First-principles data

With r2SCAN+rVV10, we obtain for the reaction O-AlCl2* + OH → O-AlCl(OH)* + Cl (ligand's substitution by a radical; following O-H* + AlCl3 → O-AlCl2* + HCl; the grafted Al is bonded to one O and one OH of the surface) on hydroxylated α-cristobalite SiO2(101) (single silanols, 4.9 OH/nm²) (1.63 nm² surface cell) a ZPE(TS) − ZPE(separated reactants) of 0.12 eV and a zero-point energy correction to the reaction energy (separated reactants to separated products) of 0.11 eV.